PET-OMAD-S (machine-learned potential) predicts that ordered Ga0.75Al0.25P0.25As0.75 [#38] (+1.6% strain along the [010] axis, no transverse cell relaxation) has a strain energy of 2.200 meV per atom and a uniaxial tensile stress (negative in compression) of 1.972 GPa.
DFT-PBEsol gives In2O3 [#152] (-1% equibiaxial strain in (11-20)) a strain energy of 2.169 meV per atom and a mean biaxial stress (tension positive) of -2.609 GPa.
PET-MAD-S 1.6 (machine-learned potential) predicts that W3Ta5 [#10] (applied [001]–[010] shear of +3%) has a strain energy of 2.278 meV per atom and a tangential stress of 1.464 GPa.
DFT-PBE gives Cs2AgSbCl6 double perovskite [Fm-3m] (+3% biaxial strain in the (001) plane) a strain energy of 6.747 meV per atom and a mean biaxial stress (tension positive) of 1.009 GPa.